Calculated properties

We ran r2SCAN on SrCaTiO4 (space group P4/nmm) and found that its calculated bandgap is 2.36 eV. When HfO<sub>3</sub>Tl<sub>2</sub> (space group #62) is calculated with HSE06, the calculated bandgap is 2.65 eV. We ran HSE06 on LaRu2SiN (space group Cmcm) and found that its calculated bandgap is 0.00 eV. We ran HSE06 on MoRbSe<sub>32</sub>Sn<sub>30</sub> (space group #1) and found that its calculated bandgap is 1.07 eV. We ran HSE06 on AlAs<sub>4</sub>In<sub>3</sub> (space group #215) and found that its calculated bandgap is 0.96 eV. When Mo<sub>2</sub>NbTaTc<sub>2</sub>Ti (space group #160) is calculated with r2SCAN, the calculated bandgap is 0.00 eV. We ran r2SCAN+rVV10 on GaAl3Ge4As4O24 (space group Cmm2) and found that its calculated bandgap is 2.51 eV. When GeO<sub>6</sub>Pa<sub>2</sub> (space group #8) is calculated with r2SCAN, the calculated bandgap is 1.85 eV.